First-principles data

Crystal & Space group & Functional & ε′(633 nm) & Im(ε) at 633 nm \\
\hline
BaPtGe2 & Cmcm & r²SCAN & 2.5 & 12 \\
Sc3Ti2NbN6 & C2/m & r²SCAN & -5.0 & 4.1 \\
Y$_{2}$CoGa$_{4}$Ge$_{2}$ & I4/mmm, No. 139 & r²SCAN & 6.1 & 20 \\
Mg$_{4}$RhGa & I4/mcm, No. 140 & r²SCAN & -11 & 17 \\